Computed values

Task: estimate the DFT-HSE06 result for Ga3InN4 (#31).
Answer: mean atomic volume 12.3 Å3/atom

Q: What does r2SCAN+rVV10 give for ScSbTe (#129)?
A: The mean atomic volume is 25.2 Å3/atom.

Task: estimate the HSE06+D3 result for GeSbSe (#52).
Answer: mean atomic volume 27.7 Å3/atom

Q: What does r2SCAN+rVV10 give for CuSrPF (#129)?
A: The mean atomic volume is 16.9 Å3/atom.

Task: estimate the DFT-r2SCAN result for Cu4MnGd (#65).
Answer: mean atomic volume 15.4 Å3/atom

Q: What does DFT-r2SCAN give for Al6Yb2SrBa6O18 (#58)?
A: The mean atomic volume is 16.0 Å3/atom.

Task: estimate the DFT-PBEsol result for RhMg5Y (#63).
Answer: mean atomic volume 21.4 Å3/atom

Task: estimate the DFT-r2SCAN result for Au3LuO6 (#12).
Answer: mean atomic volume 13.9 Å3/atom